First-principles data

Q: What does HISS give for a (001)-oriented surface of Ba2CuP2O8 [C2/m, monoclinic] (slab thickness = 19.8 Å) (remark: not the ground state)?
A: The valence band maximum below the vacuum level is 7.37 eV.

Q: What does HLE16 give for a (0001)-oriented surface of tysonite-type BiF3 (slab thickness = 3.6 Å)?
A: The valence band maximum below the vacuum level is 10.21 eV.

Task: estimate the HISS+SOC result for a sheet of Te2O3F2 [P-1, triclinic] (1L nanosheet).
Answer: valence band maximum below the vacuum level 8.63 eV

Q: What does r2SCAN meta-GGA give for a (110)-oriented surface of HfTiTe4 [Imma, orthorhombic] (slab thickness = 5.5 Å)?
A: The valence band maximum below the vacuum level is 5.26 eV.

Task: estimate the DFT-LDA result for a (001)-oriented surface of Hf2TiO6 [P42/mnm, tetragonal] (slab thickness = 14.0 Å).
Answer: valence band maximum below the vacuum level 4.97 eV

Task: estimate the HSE12 result for a (010)-oriented surface of Ba2CaAg2S4 [C2/m, monoclinic] (slab thickness = 6.1 Å).
Answer: valence band maximum below the vacuum level 3.66 eV

Task: estimate the DFT (PBEsol) result for a (11-20)-oriented surface of KCdBiCl6 [P312, trigonal] (slab thickness = 10.4 Å).
Answer: valence band maximum below the vacuum level 7.18 eV

Task: estimate the r2SCAN+D3(BJ) result for a (100)-oriented surface of In4GaP5 [I-4m2, tetragonal] (slab thickness = 8.2 Å).
Answer: valence band maximum below the vacuum level 5.40 eV

Q: What does TM give for a (010)-oriented surface of CsRbTlSb [Imm2, orthorhombic] (slab thickness = 6.2 Å)?
A: The valence band maximum below the vacuum level is 1.50 eV.

Q: What does r2SCAN+D4 give for a (100)-oriented surface of NaAgF2 [C2/m, monoclinic] (slab thickness = 13.6 Å)?
A: The valence band maximum below the vacuum level is 6.04 eV.

Task: estimate the r2SCAN meta-GGA result for a (100)-oriented surface of CsCdInP2 [C2/m, monoclinic] (slab thickness = 13.7 Å).
Answer: valence band maximum below the vacuum level 3.70 eV

Task: estimate the HSE06+D3 result for a sheet of SnPt2S2Se4 [C2/m, monoclinic] (1L nanosheet).
Answer: valence band maximum below the vacuum level 6.51 eV